When Lu10PN (P2/m) is calculated with GGA-PBEsol, the lowest optical-branch frequency at the BZ center (negative for an imaginary mode) is 29.00 cm^-1.